First-principles data

Calculations on a neutral Co-on-Fe antisite (site 1 of 2) in FeCoNiB3 (Pm) (48-atom cell) with GGA-PBEsol yield a mean outward shift of the defect site's first shell of neighbours of 0.003 Å and a largest shift of a host atom of 0.018 Å.
With r2SCAN+SOC, we obtain for an In_{Sn} center in trigonal Sn2PdZr6 (P31m) (1-in-6 replacement) (remark: doubtful: it includes the strain energy of another functional's geometry) a substitution energy of 0.71 eV.
Calculations on bixbyite La2O3 with DD-r2SCANH yield a calculated widest gap near the Fermi level of 5.849 eV and a calculated gap between filled and empty levels of 5.849 eV. When La2O3 (C-form, Ia-3) is measured, the optical gap is 5.6 eV (film, onset of strong absorption, UV absorption edge).
With HSE06@PBE, we obtain for the (001) surface plane of cubic SnO2 (Fd-3m) (11.2 Å thick film) a calculated band gap of 2.65 eV. Measurements on bulk SnO2 (rutile, P42/mnm) find a band gap of 3.7 eV (0 K).
Calculations on the (11-20) surface plane of rhombohedral ordered ZnSe0.6Te0.4 (R3m) (6.2 Å thick film) with PET-OMat-S+D3(BJ) (machine-learned potential) yield a surface energy of 0.49 J/m².
Calculations on triclinic Sc5SiTe5 (P-1) with r²SCAN yield a density of states within about 0.4 eV of the Fermi level of 0.305 states/eV per atom.
With GGA-PBEsol, we obtain for an Ar_{i}^× center in tetragonal CuSO4 (P-42c) (24-atom simulation cell) a largest shift of a host atom of 1.248 Å.
Calculations on the (010) surface plane of monoclinic GaIn4PSb4 (Cm) (8.9 Å thick film) with r2SCAN+D3(BJ) yield an electron affinity of 3.75 eV.